DFT results

Compound & System & Method & Remark & Result \\
\hline
tBuCOOH adsorbed on bare Ru(0001) & coverage 0.99 per nm², intact & rev-vdW-DF2 & the same calculation in r2SCAN+rVV10 missed its lab check & adsorption energy (negative if bound) -1.07 eV \\
Mo((CH3)3CN)2(N(CH3)2)2 adsorbed on Mo(111) & - & optB88-vdW//rev-vdW-DF2 & the same calculation in rev-vdW-DF2 missed its lab check; some starts fell apart, so it may be short-lived & adsorption energy (negative if bound) -4.68 eV; formation energy (against Mo(s), CH4(g), NH3(g) and H2(g)) 5.44 eV \\
the gas-phase dissociative ionization e⁻ + BCl2(OSiH3) → BCl2⁺ + SiH3O + 2 e⁻ & - & CCSD(T)//ωB97X-D3(BJ) & not checked against measurements & thermochemical threshold energy at 0 K 13.80 eV \\
zirconium-doped Pca2_1 HfO$_{2}$ (25% of cation sites) with the dopants filling neighbouring cation planes perpendicular to the polar c axis successively & σ = 0, Hf$_{24}$Zr$_{8}$O$_{64}$ supercell & DFT-HSE06 & not checked against measurements & mean optical permittivity 4.49 \\
gaseous MoF5(NHMe)⁺ & doublet, cation of: pentafluoro(methylamido)molybdenum & ωB97X-D3(BJ) & the ion is at best metastable & shortest Mo-F distance (center to ligand) 1.776 Å; longest Mo-F distance (center to ligand) 1.796 Å; Mo-N distance 2.182 Å; smallest F-Mo-F angle 88 degrees; largest F-Mo-F angle 163 degrees; smallest F-Mo-N angle 81 degrees \\
reaction Cu(dmap)2* → Cu(dmap)* + dmap* on Al-terminated θ-CuAl2(001) precovered with 1.1 dmap per nm² & 1.83 nm² cell, dmap: 1-dimethylamino-2-propoxide & harmonic transition-state theory on RPBE//rev-vdW-DF2 & the surface itself rearranges; may be too fast, as any rise to the separated fragments isn't counted & log10 of the forward rate constant in s⁻¹ (200 °C) 10.8; log10 of the forward rate constant in s⁻¹ (300 °C) 11.1; log10 of the forward rate constant in s⁻¹ (400 °C) 11.3; log10 of the reaction probability per collision from the gas (300 °C, if the layer doesn't block it) 0.0 \\
aqueous cleavage of the Si-As bond of SiH2(OH)-AsH2 (a cluster model of arsenic-doped silicon) by OH⁻ & 1 M etchant, 3 more waters treated explicitly, associative channel & DLPNO-CCSD(T)/CBS//B3LYP-D4 plus ωB97M-V/SMD solvation & this method missed its lab check & Gibbs energy barrier at 25 °C (largest rise from the reactants or any minimum reached first) 60.7 kJ/mol; log10 of the Eyring rate per bond in s⁻¹ (25 °C, 1 mol/L of etchant) 2.2 \\
low quartz (SiO$_{2}$) & O vacancy, charge -1, spin 1/2, about C1 symmetry, nucleus: O with 2 Si at 1.60 to 1.61 Å, 3.79 Å from the atom with the most spin & DFT-HSE06 & a lower, rearranged state exists & isotropic ¹⁷O hyperfine coupling a -8.80 MHz; axial ¹⁷O hyperfine coupling b (A∥ = a + 2b) -0.75 MHz; quadrupole coupling eQVzz/h of ¹⁷O -5.56 MHz; field-gradient asymmetry η 0.12; net spin on the atom (in its Voronoi cell) 0.021 electrons; net s spin on the atom (in its PAW sphere) 0.001 electrons \\
non-crystalline In–Ga–Zn oxide with [In]:[Ga]:[Zn] = 4:1:1 & O atom (neighbours In at 2.13 Å (which has 5 O), In at 2.22 Å (5 O), In at 2.29 Å (5 O), In at 2.32 Å (5 O); 2.49 Å from the defect) at an O vacancy (charge +1; the missing O was bonded to 2 In and 1 Ga; nearest metals In at 1.9 Å, In at 2.0 Å, Ga at 2.8 Å, In at 3.2 Å and In at 4.0 Å) & LAK on r²SCAN geometries & not checked against measurements; a learned potential made the glass; it may ionize in a larger cell; this form is never the stable one in HSE06 & isotropic ¹⁷O hyperfine coupling -65.7 MHz; principal ¹⁷O hyperfine value (smallest in size) -58.8 MHz; principal ¹⁷O hyperfine value (middle in size) -59.0 MHz; principal ¹⁷O hyperfine value (largest in size) -79.1 MHz \\
reaction 3/2 [RhCl(CO)2]2(g) + 11/6 Si3H8(g) → Rh3Si4(s) + 3/2 SiCl2(g) + 6 CO(g) + 22/3 H2(g) & - & CCSD(T) with measured sublimation enthalpies and rev-vdW-DF2's formation energy of the solid & - & reaction enthalpy at 298 K -3.90 eV \\
gaseous RhO3 & name: rhodium trioxide & ωB97X-D3(BJ) & - & Hirshfeld charge on the Rh atom 0.71 e; least positive Hirshfeld charge on one O atom -0.24 e; most positive Hirshfeld charge on one O atom -0.23 e; Hirshfeld spin population on the Rh atom 0.26; lowest Hirshfeld spin population on one O atom -0.56; highest Hirshfeld spin population on one O atom 0.65 \\
[Al(H$_{3}$SiO$_{4}$)(H$_{2}$O)$_{5}$]²⁺(aq) & octahedral, singlet, ligand bound by 1 O, protonated at O ×3; ligand, in any protonation state: silicate & ωB97M-V/SMD//B3LYP-D4 with no outer waters & - & HOMO energy -11.387 eV; LUMO energy (may be a diffuse state) 0.267 eV; continuum solvation energy -917.4 kJ/mol; dipole moment (about the center of mass) 15.57 D \\
diffusion of the O vacancy along the (-111) twin boundary in monoclinic HfO2 & net charge +2 e & DFT-HSE06 & not checked against measurements; no finite-size charge correction; the two grains differ in potential & migration barrier (along [101]) 0.91 eV; migration barrier (in the plane, perpendicular to [101]) 1.09 eV; migration barrier in the easiest direction minus the bulk's 0.07 eV \\
the gas-phase dissociative electron attachment e⁻ + Cu(OMe)2 → Cu(OMe) + OCH3⁻ & - & r²SCAN-D4//ωB97X-D3(BJ) & not checked against measurements; the double hybrid and the other functionals disagree & thermochemical threshold energy at 0 K 1.63 eV \\
antiparallel bilayer of SnS2 on GaS sliding from AbbA BaC to AbbA CbA stacking & stacking order: bottom → top, anions: uppercase, in-plane lattices: strained to match & optB86b-vdW & not checked against measurements; sensitive to the choice of valence shells & interlayer binding energy (in AbbA CbA stacking) 19.57 meV/Å²; sliding barrier (out of AbbA CbA stacking) 16.56 meV per unit cell; sliding barrier per area (out of AbbA CbA stacking) 1.453 meV/Å²; sliding barrier (out of AbbA BaC stacking) 13.66 meV per unit cell; peak interlayer shear stress (out of AbbA CbA stacking) 342 MPa \\
gas-phase dissociative ionization e⁻ + Ir(Me-amd) → Ir⁺ + Me-amd + 2 e⁻ & Me-amd: N,N'-dimethylacetamidinato & B2GP-PLYP-D3(BJ)//ωB97X-D3(BJ) & not checked against measurements; includes a large, rough spin-orbit shift; a ground state's spin is unsure & thermochemical threshold energy at 0 K 12.10 eV \\
pristine Cu(111) & reaction [C2H3O2]* + AlMe2(OiPr) → Me* + [C2H3O2]AlMe(OiPr)* (AlMe2(OiPr) = isopropoxodimethylaluminium) at a full inhibitor layer of acetic acid (bound by AcOH → C2H3O2* + ½ H2; 6.7 per nm²), less one molecule per cell,, lateral cell area 1.48 nm², under 10 Pa of gas & transition-state theory on rev-vdW-DF2//r²SCAN+rVV10 & not checked against measurements; the product can fall back, so it assumes a further step that takes 1 s; with estimated vibrations & log10 of the net rate per site in s⁻¹, ignoring competing reactions (150 °C) 2.8; log10 of the net rate per site in s⁻¹, ignoring competing reactions (250 °C) 1.9; log10 of the net rate per site in s⁻¹, ignoring competing reactions (350 °C) 0.4 \\
2H-WS2 (P63/mmc) with Nb on 2% of the W sites (3.7×10²⁰ cm⁻³) & bulk layered crystal, periodic array of neutral dopants, at the undoped r2SCAN+rVV10 lattice, no spin-orbit coupling & r²SCAN on r²SCAN+rVV10 geometries & not checked against measurements & band velocity relative to the undoped band's (corrected for the array's band folding, at the Fermi surface) 0.98; spectral weight kept by the unfolded band (at the Fermi surface) 89 %; share of the band on Nb (at the Fermi surface) 4.1 %; share of the band on the replaced atom before doping (at the Fermi surface) 1.3 % \\
dissociation of aqueous NH$_{4}$⁺ into H⁺ and NH$_{3}$ & - & ωB97M-V/SMD//B3LYP-D4 with no outer waters and a literature proton hydration energy & this method missed its lab check; the method's mean absolute error on like measurements is 3.0 log units & pKa at 25 °C 5.9; standard Gibbs energy of reaction at 25 °C 33.6 kJ/mol \\
[Zn(C$_{3}$H$_{4}$N$_{2}$)(OH)(H$_{2}$O)$_{3}$]⁺(aq) & trigonal bipyramidal, singlet, ligand bound by 1 ring N, protonated at ring N; ligand, in any protonation state: imidazole & ωB97M-V/SMD//B3LYP-D4 with no outer waters & - & Wiberg bond order from Zn to the ligand's ring N 0.19; Wiberg bond order from Zn to hydroxide 0.25; lowest Wiberg bond order from Zn to water 0.07; highest Wiberg bond order from Zn to water 0.10 \\
La,Nb-codoped polar orthorhombic ZrO$_{2}$ (Pca2₁) with 3.12% La and 3.12% Nb on the cation sites & unstressed, one Zr$_{30}$LaNbO$_{64}$ SQS, +P to −P along the lowest unconstrained path located, 32 f.u. switched & HSE06 on r²SCAN+rVV10 geometries & - & computed band gap (at the transition state) 4.95 eV \\
non-crystalline InGaZnO$_{4}$ & O atom (neighbours Ga at 1.80 Å (which has 4 O), Zn at 1.86 Å (4 O), Zn at 1.94 Å (4 O); 2.52 Å from the defect) at an O vacancy (charge +2; the missing O was bonded to 1 In, 1 Ga and 1 Zn; nearest metals In at 1.7 Å, Zn at 2.1 Å, Zn at 3.0 Å, Ga at 3.1 Å and Ga at 3.4 Å) & r²SCAN with half a core hole & such values missed their lab check; a learned potential made the glass; includes a lasting rearrangement of the glass & shift of the onset of the O K-edge absorption (relative to the same atom without the defect) 0.09 eV; shift of the centroid of the O K-edge absorption (relative to the same atom without the defect) 0.07 eV \\
the gas-phase protolysis MoH2Cp2 + HCl → MoH2CpCl + CpH & - & ωB97X-D3(BJ) & - & activation entropy at 298 K and 1 bar (from separated reactants, singlet path) -140.2 J/(mol K); zero-point contribution to the activation enthalpy (from separated reactants, singlet path) 13.8 kJ/mol \\
diamond (C) & substitutional Al, defect charge -1, concentration 1e20 cm⁻³, carrier-phonon scattering not included & HSE06 (partly with r²SCAN force constants) + T-matrix and Boltzmann transport & the same calculation in r2SCAN missed its lab check on dopants that give free carriers & mean phonon-defect scattering rate from the force-constant change alone (4 THz) 0.18 ns⁻¹; mean phonon-defect scattering rate from the force-constant change alone (6 THz) 0.98 ns⁻¹; mean phonon-defect scattering rate from the force-constant change alone (8 THz) 3.4 ns⁻¹; mean phonon-defect scattering rate from the force-constant change alone (12 THz) 28 ns⁻¹; mean phonon-defect scattering rate from the force-constant change alone (16 THz) 200 ns⁻¹; mean phonon-defect scattering rate from the force-constant change alone (24 THz) 98 ns⁻¹ \\